Compound; Symmetry; Case; Method; Result
Nb₉Mo₇; Pm3̄m, no. 221; Hf substituting for Mo (site 2 of 3), sublattice concentration 1/14; HSE12; density of states within about 0.4 eV of the Fermi level 0.677 states/eV per atom
Mn₃Fe₂Ge₃; P6₃/mcm, no. 193; -; r²SCAN+rVV10; "density of states within about 0.4 eV of the Fermi level 0.458 states/eV per atom; spin polarisation near the Fermi level -34.16 %; largest spin moment on one atom 3.534 μB"
Ru₃CuAl₄; Pmmm, no. 47; Ga substituting for Al (next to 6 Al and 8 Ru), sublattice concentration 1/16; HSE06; density of states within about 0.4 eV of the Fermi level 0.180 states/eV per atom
Y₅Si₃; P6₃/mcm, no. 193; Co substituting for Si, sublattice concentration 1/12; OFR2; density of states within about 0.4 eV of the Fermi level 0.689 states/eV per atom